DFT results

orthorhombic AuInS2 (space group Pccm), Mössbauer signal from 197Au nuclei | r2SCAN+rVV10 | quadrupole splitting ΔEQ of Au: -5.41 mm/s | principal EFG component Vzz at the Au site: -51.0 ×10²¹ V/m² | quadrupole asymmetry parameter for gold: 0.02
hexagonal Zr6IrP2 (space group P-62m), Mössbauer signal from 193Ir nuclei | r2SCAN | quadrupole splitting ΔEQ of Ir: 5.87 mm/s | principal EFG component Vzz at the Ir site: 38.0 ×10²¹ V/m² | quadrupole asymmetry parameter for iridium: 0.00
hexagonal Zr3RhAu2Al3 (space group P-62m), Mössbauer signal from 197Au nuclei | r2SCAN | quadrupole splitting ΔEQ of Au: -1.13 mm/s | principal EFG component Vzz at the Au site: -10.6 ×10²¹ V/m² | quadrupole asymmetry parameter for gold: 0.00
NbNiAuZn (space group P4mm), 197Au Mössbauer spectrum | r2SCAN | quadrupole splitting ΔEQ of Au: -0.35 mm/s | principal EFG component Vzz at the Au site: -3.30 ×10²¹ V/m² | quadrupole asymmetry parameter for gold: 0.00
tetragonal V2Rh9Ir (space group P4/mmm), Mössbauer signal from 193Ir nuclei | r2SCAN | quadrupole splitting ΔEQ of Ir: 0.06 mm/s
tetragonal Ba2AuGa3Al4 (space group P-4m2), Mössbauer signal from 197Au nuclei | r2SCAN | quadrupole splitting ΔEQ of Au: -1.45 mm/s | principal EFG component Vzz at the Au site: -13.7 ×10²¹ V/m² | quadrupole asymmetry parameter for gold: 0.00
orthorhombic SrAuAl2 (space group Cmcm), Mössbauer signal from 197Au nuclei | r2SCAN | quadrupole splitting ΔEQ of Au: -1.26 mm/s | principal EFG component Vzz at the Au site: -10.6 ×10²¹ V/m² | quadrupole asymmetry parameter for gold: 0.86
tetragonal Hf2MnIr (space group P4/mmm), Mössbauer signal from 193Ir nuclei | r2SCAN | quadrupole splitting ΔEQ of Ir: 3.83 mm/s | principal EFG component Vzz at the Ir site: 24.8 ×10²¹ V/m² | quadrupole asymmetry parameter for iridium: 0.00